| Formula | Space group | Method | Result |
|---|---|---|---|
| CsO3Sb | R-3, #148 | HSE06 | calculated direct gap Eg^dir 4.59 eV |
| CdNa4P2 | R-3m, #166 | HSE06 | calculated direct gap Eg^dir 1.58 eV; calculated energy gap including spin-orbit interaction 1.41 eV |